Q: What does DFT-r2SCAN give for P substituting for Ni at the Σ3 (112)[1-10] symmetric tilt grain boundary in CsCl-type NiAl (substituting for Ni 0.6 Å from the boundary plane, one solute atom per 0.80 nm²) (remark: not checked against measurements)?
A: The segregation energy from a substitutional site in bulk NiAl (negative if bound) is -0.80 eV.